Calculated properties

[hybrid DFT (HSE06)] Ge1 O8 Ti1 Zr2 [#35], in the HfZr2TiO8 lattice: calculated smallest direct gap = 3.678 eV